Calculated properties

1. Y3Cu4Si3Ge in Imm2: SevenNet-0 (machine-learned potential) bulk modulus K 109 GPa
2. AlInPt4Y2 in P-3m1: DFT (PBEsol) bulk modulus K 142 GPa
3. Ag4Pt5 in I4/mmm: PET-OMAD-S (machine-learned potential) bulk modulus K 192 GPa
4. Lu2PdPtSi2 in Pc: PET-MAD-S 1.6 (machine-learned potential) bulk modulus K 114 GPa
5. MoNb2W in F-43m: DFT (PBEsol) bulk modulus K 243 GPa
6. In3Al2P3Sb2 in Cm: PET-MAD-S 1.6 (machine-learned potential) bulk modulus K 59 GPa
7. MgZn3SeTe3 in Pmm2: GAM bulk modulus K 36 GPa
8. Cu2Sr2Zn in C2/m: MACE-MPA-0 (machine-learned potential) bulk modulus K 28 GPa